DFT results

Crystal	Symmetry	System	Theory	Remark	Enthalpy of formation [eV per atom]	measured
Mg2SeI2	R-3m	sheet, 1 layer	r2SCAN+D3(BJ)	-	-1.42	-
Hf2ZrSnS8	C2/m	sheet, 1 layer	r2SCAN+D3(BJ)-ATM+SOC	-	-1.47	-
Zn5S3Se2	Immm	-	MACE-MPA-0 (machine-learned potential)	-	-0.46	-
rhombohedral KInF₃	R3̄	-	r²SCAN	-	-2.71	-
monoclinic Ag₂In₂STe₃	C2	-	TM	doubtful: this method may have relaxed the cell to another structure than the given one	-0.22	-
tetragonal Ta₃Nb₄N₇	I4/mmm	-	optB88-vdW	doubtful: it includes the strain energy of another functional's geometry	-1.25	-
monoclinic SnGeSSe₃	P2₁/m	two-dimensional (2D) nanosheet, 1L	r2SCAN+D3(BJ)-ATM	-	-0.27	-
orthorhombic TiCoAs	Pnma	-	HSE	doubtful: it includes the strain energy of another functional's geometry	-0.71	-
cubic Ru₃Pt₅Al₈	Pm3̄m	-	GGA-PBEsol	-	-0.90	-
AgIrAu10	P-1	-	HSE	-	0.11	-
tetragonal Ti₄Mo₂CoNi	I4/mmm	-	LAK	doubtful: it includes the strain energy of another functional's geometry	-0.13	-
cubic SrPtIn	P2₁3	-	vdW-DF3-opt1	doubtful: it includes the strain energy of another functional's geometry	-0.69	-
triclinic SiO₂	P1	-	SevenNet-0 (machine-learned potential)	-	-2.81	SiO2 (α-quartz): formation enthalpy = -910.7 kJ/mol, or -3.146 eV/atom (298 K, assessed for consistency with phase equilibria)
monoclinic Ba₂SnTe₃	C2/c	-	GGA-PBEsol	-	-1.24	-
monoclinic Lu₃ScC₃	Cc	-	r²SCAN	-	-0.59	-
Al2Ge2O7	Fd-3m	-	MACE-MPA-0 (machine-learned potential)	-	-2.09	-
monoclinic Pb₃TiO₅	P2₁	-	DFT-LDA	doubtful: it includes the strain energy of another functional's geometry	-1.91	-
hexagonal FeNi₂	P6̄2m	-	PET-OMat-S (machine-learned potential)	-	-0.02	-
AgBi3O4Br2	Amm2	-	vdW-DF2	doubtful: it includes the strain energy of another functional's geometry	-1.07	-
rhombohedral AgSnCl₃	R3̄	-	r²SCAN	-	-0.90	-
orthorhombic TiMoGe	Pnma	-	DFT-LDA	doubtful: it includes the strain energy of another functional's geometry	-0.51	-
Ir3Ni7	C2/m	-	HSE	doubtful: it includes the strain energy of another functional's geometry	0.21	-
monoclinic Mo₄SeS₂Te₅	Cm	-	DFT-LDA	doubtful: it includes the strain energy of another functional's geometry	-0.51	-
rhombohedral Ru₂PtAg	R3m	-	BEEF-vdW	doubtful: it includes the strain energy of another functional's geometry	0.14	-
hexagonal Ni₆TiSiGe₃	P6̄m2	-	HSE	-	-0.47	-
orthorhombic BaEuH₂Cl₂	Imma	-	vdW-DF2	-	-1.78	-
hexagonal Mg₄IrPtIn₂	P6̄m2	-	GGA-PBEsol	-	-0.42	-
Cs2Se	Fdd2	-	DFT-LDA	doubtful: it includes the strain energy of another functional's geometry	-1.08	-
RhBiS2	R-3m	-	GGA-PBEsol	-	-0.44	-
cubic Ti₂NbIn	Fm3̄m	-	DFT-LDA	doubtful: it includes the strain energy of another functional's geometry	-0.13	-
MgPdNiIn	F-43m	-	BLYP	-	-0.37	-
hexagonal MgRh₂	P6₃/mmc	-	PET-OMAD-S (machine-learned potential)	-	-0.26	-